{"formula": "melt-quenched amorphous InGaZnO4 (quench rate 3 K/ps)", "case": "Zn atom (bonded to 4 O; 3.32 Å from the defect) at interstitial H (charge -1; as H on metal; nearest metals Zn at 1.6 Å, Zn at 1.7 Å, Ga at 2.7 Å, In at 2.9 Å and In at 3.3 Å)", "xc": "r²SCAN", "remark": "not checked against measurements; a learned potential made the glass; usually not the lowest form at this charge; without the cell's charged background, about 0.2 eV higher per unit of positive charge; with the core hole its sign may differ", "initial-state Zn 1s binding-energy shift (relative to its element's mean in the defect-free film) [eV]": 0.23, "initial-state Zn 1s binding-energy shift (relative to the same atom without the defect) [eV]": 0.12}
{"formula": "CH3N(CH2)CH3 adsorbate on the Al/Co-terminated CoAl(110) facet", "xc": "optB88-vdW//rev-vdW-DF2", "remark": "the same calculation in rev-vdW-DF2 missed its lab check", "formation energy (against CH4(g), NH3(g) and H2(g)) [eV]": 2.02}
{"formula": "asymmetric 52.2° grain boundary (3 -4 0)/(2 -11 10) (Σ75) in bcc Mo", "xc": "r²SCAN", "radius of the largest interstitial hole, to the nearest nucleus [Å]": 2.23}
{"formula": "ScIr3B4", "sg": "P63/m", "case": "r2SCAN structure", "xc": "LAK + Boltzmann transport with a constant relaxation time", "remark": "the same calculation in r2SCAN missed its lab check on Hall coefficients for a constant mean free path", "ordinary weak-field Hall coefficient at 295 K (negative if electron-like) (field along a) [×10⁻¹⁰ m³/C]": 53.4, "ordinary weak-field Hall coefficient at 295 K (negative if electron-like) (field along c) [×10⁻¹⁰ m³/C]": 17.0, "ordinary weak-field Hall coefficient at 295 K (negative if electron-like) (averaged over directions) [×10⁻¹⁰ m³/C]": 41.3}
{"formula": "an adlayer of atomic C on Ru/Si-terminated CsCl-type RuSi(110)", "case": "0.97 nm² cell", "xc": "rev-vdW-DF2", "remark": "the surface itself rearranges", "work function (5.1 per nm²) [eV]": 4.93, "mean Bader charge per adsorbate (5.1 per nm²) [e]": -1.78, "work function (13.4 per nm²) [eV]": 4.94, "mean Bader charge per adsorbate (13.4 per nm²) [e]": -1.67}
{"formula": "AgCl (100)", "case": "reaction Ag* + Cl* + CF3COOH(g) → Ag(CF3COO)* + HCl(g) at a top Ag atom (originally bonded to 4 Cl), 1.81 nm² surface cell", "xc": "r²SCAN+rVV10", "remark": "not checked against measurements; the whole slab distorted, so it may not be the real surface", "reaction energy of the ligand's uptake [eV]": 0.45}
{"formula": "beta-gallia", "sg": "C2/m, No. 12", "case": "(C(O)–Ti(Ga)) defect complex, C1-symmetric configuration at the O (CN 4) and Ga (CN 6) positions, charge -1", "xc": "RPBE at r²SCAN's lattice", "bond length C-Ga (the shortest at the defect) [Å]": 1.867}
{"formula": "corundum (aluminium oxide)", "case": "O(i), charge -1, spin 1/2, about C2 symmetry, nucleus: O with 3 Al at 1.84 to 1.99 Å and 1 O at 1.86 Å, part of the defect and with the most spin, mean of 2 alike", "xc": "DD-PBE0 on HSE06 geometries", "remark": "this charge is never the stable one", "isotropic ¹⁷O hyperfine coupling a [MHz]": -65.0, "axial ¹⁷O hyperfine coupling b (A∥ = a + 2b) [MHz]": -85.1, "quadrupole coupling eQVzz/h of ¹⁷O [MHz]": -6.00, "net spin on the atom (in its Voronoi cell) [electrons]": 0.474}
{"formula": "3C-carborundum", "sg": "F-43m, No. 216", "case": "Zn(C), net charge: +1, unpaired electrons: 3, free-carrier scattering omitted", "xc": "HSE06 (partly with r²SCAN force constants) + T-matrix and Boltzmann transport", "remark": "the same calculation in r2SCAN missed its lab check on dopants that give free carriers; the defect's scattering is probably a little low; leaves out scattering by the defect's spin or reorientation; may not be converged in the phonon mesh; from a small supercell, whose images affect the defect strongly", "threshold defect concentration (lowering the lattice thermal conductivity at 300 K by 10%) [cm⁻³]": 2.2e+18, "threshold defect concentration (lowering the lattice thermal conductivity at 300 K by 50%) [cm⁻³]": 5.2e+19}
{"formula": "polar orthorhombic (space group No. 29) ZrO2 co-substituted with Al (6.25% of cation sites) and Ga (6.25% of cation sites) plus compensating O-site vacancies (3.12% of O sites)", "case": "fully relaxed Zr28Al2Ga2O62 supercell, one special quasi-random structure", "xc": "r²SCAN+rVV10", "remark": "the polar phase is strongly distorted", "mean Born effective charge of Al [e]": 3.33, "mean Born effective charge of Zr [e]": 5.27, "mean Born effective charge of Ga [e]": 3.43, "mean Born effective charge of O [e]": -2.60}
{"formula": "NbPd2", "sg": "Immm", "case": "r2SCAN structure, axes a < b < c", "xc": "r²SCAN + Boltzmann transport with a constant mean free path", "remark": "not checked against measurements", "transverse orbital magnetoresistance Δρ/ρ (averaged over three axes, with field times mean free path at 100 T nm) [%]": 0.44, "transverse orbital magnetoresistance Δρ/ρ (averaged over three axes, with field times mean free path at 1000 T nm) [%]": 17, "longitudinal orbital magnetoresistance Δρ/ρ (averaged over three axes, with field times mean free path at 100 T nm) [%]": 0.40, "longitudinal orbital magnetoresistance Δρ/ρ (averaged over three axes, with field times mean free path at 1000 T nm) [%]": 13}
{"formula": "graphite(0001)", "case": "one impact of a neutral 14 eV Ar atom, incident at 60° from the normal, on a line that passes 1.79 Å from C at the top and 1.37 Å from C at the top, slab at 0 K, at the moment of the greatest force on the projectile", "xc": "r²SCAN molecular dynamics", "remark": "one trajectory, not a mean", "force on the projectile [eV/Å]": 7.8, "distance from the projectile to the nearest C atom [Å]": 2.18, "depth of the projectile (below the host's highest atom, negative above it) [Å]": -1.97, "kinetic energy of the projectile [eV]": 10.60}
{"formula": "rock-salt titanium(III) nitride", "case": "arsenic–vacancy pair moving on the nitrogen sublattice, path: the lowest for long-range travel", "xc": "RPBE", "remark": "not checked against measurements", "migration barrier [eV]": 3.12}
{"formula": "SiCl3N(CH3)2/C54-TiSi2(131) (Si/Ti-terminated, axis convention a < b < c)", "xc": "detailed balance with unit sticking on rev-vdW-DF2", "remark": "this method missed its lab check on binding energies", "log10 of the desorption rate constant in s⁻¹ (200 °C)": 6.5, "log10 of the desorption rate constant in s⁻¹ (300 °C)": 8.6, "log10 of the desorption rate constant in s⁻¹ (400 °C)": 10.0}
{"formula": "the gas-phase ion-pair formation e⁻ + InH2(NMe3) → InH(NMe3)⁺ + H⁻ + e⁻", "xc": "ωB97M-V//ωB97X-D3(BJ)", "remark": "not checked against measurements", "thermochemical threshold energy at 0 K [eV]": 7.63}
{"formula": "germanium (100)-(2×1) surface, dimer dangling bonds each saturated by one H", "case": "reaction Ge-H* + Hf(NMe2)4 → Ge-Hf(NMe2)3* + HNMe2 (ligand exchange on a hydrogen-ended surface), 1.28 nm² surface cell", "xc": "r²SCAN+rVV10", "remark": "not checked against measurements", "activation barrier (from the adsorbed state) [eV]": 0.27, "transition-state energy (relative to the separated reactants) [eV]": -0.42, "reverse barrier (from the adsorbed products) [eV]": 0.47, "overall barrier (largest rise from any state to a later one, desorption included) [eV]": 0.40}